Computed values

Q: What does HSE06-D3(BJ)//r2SCAN+rVV10 give for the reaction F* + MoCl5 → Cl* + MoFCl4 on F-terminated amorphous Al$_2$O$_3$ (7.2 F nm⁻²) (supercell area of 1.11 nm²) (remark: r2SCAN+rVV10 missed its lab check on barriers; includes a rearrangement of the surface; one patch of a glass that a learned potential made; other bonds change too; the adsorbed molecule has a nearly broken bond; the slab has a lower form)?
A: The activation barrier (from the adsorbed state) is 0.26 eV.

Q: What does optB88-vdW//r2SCAN+rVV10 give for the reaction Si-H* + Hf(NEtMe)4 → Si-Hf(NEtMe)3* + HNEtMe (Hf(NEtMe)4 = tetrakis(ethylmethylamido)hafnium) on H-terminated Si(110) (one H per top-layer Si atom) (supercell area of 1.25 nm²) (remark: r2SCAN+rVV10 missed its lab check on barriers; a higher saddle may lie on the way; crowded by its periodic images)?
A: The activation barrier (from the adsorbed state) is 0.78 eV.

Task: estimate the optB88-vdW//r2SCAN+rVV10 result for the reaction Mo(CO)6 → Mo(CO)5* + CO on aminated monoclinic HfO$_2$(001) surface with 3.8 NH$_2$ and 3.8 OH groups per nm² (all in bridging sites) (supercell area of 1.06 nm²) (remark: r2SCAN+rVV10 missed its lab check on barriers; the slab has a lower form).
Answer: activation barrier (from the adsorbed state) 1.30 eV and transition-state energy (relative to the separated reactants) 0.64 eV

Task: estimate the HSE06-D3(BJ)//r2SCAN+rVV10 result for the reaction Ru(chd)(CO)2* + H2 → Ru(chd)(CO)(H2)* + CO on amorphous MoO3 with 4.1 OH per nm² (a model of molybdenum's native oxide), carrying the product of Ru(chd)(CO)3 → Ru(chd)(CO)2* + CO (supercell area of 1.46 nm²) (remark: not checked against measurements; an approximate top, which may be no true saddle; its electronic state is in doubt; one patch of a glass that a learned potential made; the precursor's own reaction is doubtful).
Answer: activation barrier (from the adsorbed state) 1.32 eV and transition-state energy (relative to the separated reactants) 1.22 eV

Task: estimate the HSE06-D3(BJ)//r2SCAN+rVV10 result for the reaction O-H* + Hf(NEtMe)4 → O-Hf(NEtMe)3* + HNEtMe (Hf(NEtMe)4 = tetrakis(ethylmethylamido)hafnium) on OH-terminated 4H-SiC(0001) (one OH per surface Si atom) (supercell area of 1.80 nm²) (remark: r2SCAN+rVV10 missed its lab check on barriers; on the hexagonally stacked one of this polytype's two terraces).
Answer: activation barrier (from the adsorbed state) 0.17 eV and transition-state energy (relative to the separated reactants) -0.69 eV

Q: What does rev-vdW-DF2//r2SCAN+rVV10 give for the reaction Hf(MeCp)2Me2 → Hf(MeCp)Me2* + MeCp* (Hf(MeCp)2Me2 = dimethylbis(methylcyclopentadienyl)hafnium) at a full inhibitor layer of acetic acid (bound by AcOH → C2H3O2* + ½ H2; 7.4 per nm²), less one molecule per cell, on clean W(110) (supercell area of 1.48 nm²) (remark: not checked against measurements; a surface atom is drawn up, over an unknown barrier; from a constrained structure, not a true saddle; its electronic state is in doubt; the inhibitors move aside, over an unknown barrier)?
A: The activation barrier (from the adsorbed state) is 6.88 eV.

Task: estimate the RPBE//r2SCAN+rVV10 result for the reaction MoOCl3* + H2 → MoHCl3(OH)* on TiN(111) whose next N layer is entirely O, with one O in three carrying H, and with the surface product of O-H* + MoOCl$_4$ → O-MoOCl$_3$* + HCl (supercell area of 0.93 nm²) (remark: not checked against measurements; other bonds change too; the precursor's own reaction is doubtful).
Answer: activation barrier (from the adsorbed state) 1.54 eV, transition-state energy (relative to the separated reactants) 1.58 eV and reaction energy (from the separated reactants to the adsorbed products, with the surface annealed) 0.47 eV

Task: estimate the rev-vdW-DF2//r2SCAN+rVV10 result for the reaction C5H14NSi* → CH2* + C4H12NSi* at a full inhibitor layer of (dimethylamino)trimethylsilane (bound by SiMe3(NMe2) → SiC5H14N* + ½ H2; 2.0 per nm²) on clean Cu(100) (supercell area of 1.01 nm²) (remark: r2SCAN+rVV10 missed its lab check on layers' densities and losses; an unconfirmed saddle).
Answer: activation barrier 0.99 eV

Q: What does r2SCAN+rVV10 give for the reaction Ru(acac)3 → RuC15H21O6* (in which its C bonds to the surface's O; Ru(acac)3 = tris(acetylacetonato)ruthenium) on hydroxylated monoclinic ZrO2(-111), with 4.5 bridging OH per nm² (1.33 nm² cell) (remark: this method missed its lab check on barriers; a lower, reacted state exists; crowded by its periodic images)?
A: The activation barrier (from the adsorbed state) is 0.55 eV.

Q: What does HSE06-D3(BJ)//r2SCAN+rVV10 give for the reaction N-H* + Ir(acac)3 → N-Ir(acac)2* + Hacac (Ir(acac)3 = tris(acetylacetonato)iridium) on NH$_2$/NH-terminated amorphous Si$_3$N$_4$ (4.3 NH$_2$/nm², 4.3 NH/nm²) (supercell area of 2.33 nm²) (remark: r2SCAN+rVV10 missed its lab check on barriers; its edge-sharing tetrahedra may be unusually reactive; one patch of a glass that a learned potential made; the slab has a lower form)?
A: The activation barrier (from the adsorbed state) is 1.84 eV and the transition-state energy (relative to the separated reactants) is 0.60 eV.

Task: estimate the rev-vdW-DF2//r2SCAN+rVV10 result for the reaction C8H18O3P* → C8H17* + HO3P* at a full inhibitor layer of octylphosphonic acid (bound by OctPO3H2 → PC8H18O3* + ½ H2; 5.7 per nm²) on bare Ru(0001) (1.57 nm² cell) (remark: r2SCAN+rVV10 missed its lab check on layers' densities and losses).
Answer: activation barrier 2.89 eV

Q: What does HSE06-D3(BJ)//r2SCAN+rVV10 give for the reaction MoH(C5H5)2* + H2 → MoH2(C5H5)2* + H* (with that H on an atom that held the fragment, and then MoC10H12 leaves to the gas) on amorphous TiO$_2$ with adsorbed O-MoH(C$_5$H$_5$)$_2$* (OH density 4.1 per nm²) from the reaction of molybdenocene dihydride with O-H* that releases H$_2$ (supercell area of 1.46 nm²) (remark: not checked against measurements; an approximate top, which may be no true saddle; one patch of a glass that a learned potential made)?
A: The activation barrier (from the adsorbed state) is 0.58 eV and the transition-state energy (relative to the separated reactants) is 0.47 eV.

Q: What does r2SCAN+rVV10 give for the reaction Si3H8 → Si2H5* + SiH3* on bare Si$_{0.5}$Ge$_{0.5}$(100) slab whose surface dimers are buckled with p(2×2) periodicity (supercell area of 1.22 nm²) (remark: this method missed its lab check on barriers; a lower path may exist; one random arrangement of the alloy)?
A: The activation barrier (from the adsorbed state) is 0.51 eV and the transition-state energy (relative to the separated reactants) is -0.26 eV.

Q: What does r2SCAN+rVV10 give for the reaction MoO2(acac)2 → MoO2(acac)* + acac* (MoO2(acac)2 = bis(acetylacetonato)dioxomolybdenum) on amorphous WO3 with 4.1 OH per nm² (a model of tungsten's native oxide) (1.46 nm² cell) (remark: this method missed its lab check on barriers; a higher saddle may lie on the way; an approximate top, which may be no true saddle; one patch of a glass that a learned potential made)?
A: The activation barrier (from the adsorbed state) is 0.90 eV and the transition-state energy (relative to the separated reactants) is -0.61 eV.

Task: estimate the optB88-vdW//r2SCAN+rVV10 result for the reaction HfCp2Cl2 → Hf(C5H5)Cl2* + C5H5* (with further changes of bonds; HfCp2Cl2 = dichlorobis(cyclopentadienyl)hafnium) on disordered RuO2 layer on Ru(0001), with 3.8 OH per nm² (a model of ruthenium's native oxide) (1.57 nm² cell) (remark: r2SCAN+rVV10 missed its lab check on barriers; a lower path may exist; includes a rearrangement of the surface; its electronic state is in doubt; one patch of a glass that a learned potential made; other bonds change too).
Answer: activation barrier (from the adsorbed state) 0.98 eV

Task: estimate the rev-vdW-DF2//r2SCAN+rVV10 result for the reaction Ru(cymene)(chd·H)* + H2 → RuH(cymene)(chd·H)* + H* (with that H on an atom that held the fragment) on non-crystalline Ta$_2$O$_5$ (OH coverage 4.7 nm⁻²) carrying the adduct of O-H* + Ru(cymene)(chd) → O-Ru(cymene)(chd·H)* (supercell area of 1.27 nm²) (remark: not checked against measurements; a lower path may exist; one patch of a glass that a learned potential made; the slab has a lower form).
Answer: activation barrier (from the adsorbed state) 0.99 eV and transition-state energy (relative to the separated reactants) 0.88 eV

Q: What does r2SCAN+rVV10 give for the reaction Co(CO)3(NO) → O* + C3CoNO3* on clean Co(0001) (supercell area of 0.84 nm²) (remark: this method missed its lab check on barriers)?
A: The activation barrier (from the adsorbed state) is 0.42 eV and the transition-state energy (relative to the separated reactants) is -2.26 eV.

Task: estimate the optB88-vdW//r2SCAN+rVV10 result for the reaction Ru(tmm)(CO)3 → Ru(CO)3* + tmm* (Ru(tmm)(CO)3 = tricarbonyl(trimethylenemethane)ruthenium) on O-precovered Mo(110) (θ = 0.5 ML, threefold hollows, 2×1 structure) (supercell area of 1.12 nm²) (remark: r2SCAN+rVV10 missed its lab check on barriers; a lower, reacted state exists; crowded by its periodic images).
Answer: activation barrier (from the adsorbed state) 0.46 eV

Task: estimate the rev-vdW-DF2//r2SCAN+rVV10 result for the reaction Mo(PhEt)(PhEt·H)* + H2 → MoH(PhEt)(PhEt·H)* + H* (with that H on an atom that held the fragment, and then MoC16H22 leaves to the gas) on amorphous SiO$_2$ with 4.1 OH per nm² after the reaction O-H* + Mo(PhEt)2 → O-Mo(PhEt)(PhEt·H)* (supercell area of 1.45 nm²) (remark: not checked against measurements; a lower path may exist; an approximate top, which may be no true saddle; one patch of a glass that a learned potential made; the precursor's own reaction is doubtful; the saddle covers only part of the step; the slab has a lower form).
Answer: activation barrier (from the adsorbed state) 0.96 eV and transition-state energy (relative to the separated reactants) 0.88 eV